Cu2ZnGa2S5 [Cm, No. 8]
functional: DFT-PBEsol
volume: 18 Å³ per atom

Ca2LaGa6 [P6/mmm, No. 191], (10-10) surface, 19.1 Å thick film
functional: DFT (r2SCAN)
DOS within ~0.2 eV of EF: 0.621 states/eV per atom

CaCu2As2 [P4/nmm, No. 129]
functional: DFT-PBEsol
remark: without LO-TO splitting
highest phonon wavenumber at q = 0 (without LO–TO splitting): 254 cm^-1

CaNiSi2 [Cmcm, No. 63]
functional: HISS
volume: 17 Å³ per atom

ordered PtS0.75Se1.25, 2D sheet
functional: r2SCAN+D3(BJ)-ATM
remark: doubtful
electron affinity: 4.4 eV

SrBeAsH [P3m1, No. 156], neutral native H interstitial, vs. pure elements, 36 atoms/cell
functional: DFT (r2SCAN)
formation enthalpy: 1.6 eV

Cs2WBr6 [Fm-3m], (111) surface, 12.2 Å film
functional: DFT (r2SCAN)
work function Φ: 4.1 eV

Bi3NbO7 [C2221, No. 20], neutral Bi antisite on the Nb site, 44-atom host supercell
functional: DFT (LDA)
theoretical widest gap in the density of states around EF: 1.168 eV
theoretical energy separation between the highest filled and lowest empty states: 1.168 eV

Ca2SCl2 [R-3m, No. 166], 2D sheet, 3-layer-thick film
functional: HSE06+D3
theoretical minimum direct band gap: 5.475 eV

monoclinic zirconium oxide, substitutional Sn on the Zr site, 1 in every 8 substituted
functional: r2SCAN+rVV10
substitution energy: 6.1 eV

Hf2ZrSeTe5 [P3m1, No. 156], substitutional Bi on the Hf site (next to 6 Te), 1 in every 8 substituted
functional: rVV10
DOS within ~0.4 eV of EF: 0.292 states/eV per atom

MoIrSi [Pnma, No. 62], substitutional Ga on the Si site, 1 in every 8 substituted
functional: MACE-MPA-0 (machine-learned potential)
substitution energy: 1.3 eV

Ba3Pd2Ga2 [Immm, No. 71], (100) surface, 8.7 Å thick film
functional: HSE12
theoretical band gap Eg: 0.0 eV

MgHgZn2Te4 [P3m1], neutral Zn vacancy (site 1 of 2), 32-atom cell, from the pure elements
functional: DFT (LDA)
remark: doubtful
formation enthalpy: 1.9 eV

InGa2Al2Sb5 [Cm, No. 8], substitutional Si on the Ga site (site 1 of 2), 1 in every 6 substituted
functional: DFT-PBEsol
remark: doubtful
substitution energy: 1.1 eV

KEuPdO3 [C2/m], (100) surface, 6.3 Å film
functional: HISS
highest spin moment of any atom: 5.978 Bohr magnetons

Cu3AgBi2O8 [P-1, No. 2]
functional: SevenNet-0 (machine-learned potential)
heat of formation: -0.8 eV per atom

KAsSeO6 [P312, No. 149], (11-20) surface, 4.8 Å thick film
functional: DFT (r2SCAN)
theoretical band gap Eg: 3.3 eV

In3GaSe4 [Cm]
functional: r2SCAN+D3(BJ)
electron effective mass m*: 0.13 mₑ

strontium metasilicate [R-3m, No. 166]
functional: rigid-ion Morse (force field)
VRH shear modulus G: 70.08 GPa
Young's modulus E in the Hill approximation: 181.9 GPa
single-crystal elastic constant C11: 251.0 GPa
single-crystal elastic constant C12: 114.7 GPa
single-crystal elastic constant C13: 52.40 GPa
single-crystal elastic constant C33: 420.2 GPa

VMo2 [C2/m, No. 12], (001) surface, 4.4 Å thick film
functional: hybrid DFT (HSE06)
DOS within ~0.2 eV of EF: 0.971 states/eV per atom

TlSbO4 [Cmmm, No. 65], (010) surface, 10.8 Å thick film
functional: AM05
ionization potential: 7.1 eV

ordered Mg0.2Cd0.8Se [I-4, No. 82], (100) surface, 19.1 Å thick film
functional: DFT-PBEsol
surface formation energy: 0.6 J m⁻²

W3Mo4 [C2/m]
functional: EAM (force field)
K0: 293 GPa

ordered In0.5Ga0.5As [P-4m2, No. 115], (100) surface, 6.2 Å thick film
functional: HISS
theoretical minimum direct band gap: 1.555 eV
measured: bulk In0.5Ga0.5As (alloy, F-43m): band gap = 0.75 eV

PtTeSeS3 [P-1]
functional: r2SCAN+rVV10
remark: doubtful: the gap is so narrow that the bands may be inverted
electron effective mass m*: 0.35 mₑ

Ni4ZnAl3 [P4/mmm, No. 123], substitutional Pb on the Al site (site 1 of 2), 1 in every 12 substituted
functional: vdW-DF3-opt2
DOS within ~0.4 eV of EF: 0.444 states/eV per atom

Fe5Co3 [R-3m, No. 166], substitutional Ru on the Fe site (next to 5 Co and 3 Fe), 1 in every 20 substituted
functional: DFT (r2SCAN)
DOS within ~0.4 eV of EF: 0.327 states/eV per atom
spin polarization around the Fermi energy: -13.63 %
total spin magnetic moment of the cell: 75.71 Bohr magnetons
highest spin moment of any atom: 3.025 Bohr magnetons

Hf6CN5 [P2/m, No. 10], neutral C antisite on the N site (site 3 of 3), vs. pure elements, 24 atoms/cell
functional: DFT (r2SCAN)
formation enthalpy: 1.1 eV

SrPd2Sb [Pnma, No. 62], (010) surface, 10.6 Å thick film
functional: r2SCAN+SOC
DOS within ~0.2 eV of EF: 0.331 states/eV per atom

rhodium(III) fluoride [Fd-3m, No. 227]
functional: hybrid DFT (HSE06)
a-axis lattice constant: 10.29 Å

CuC3NH4I, neutral N-on-C antisite (next to 1 H) in a sheet, 40-atom cell
functional: DFT-PBEsol
remark: doubtful
theoretical widest gap in the density of states around EF: 0.633 eV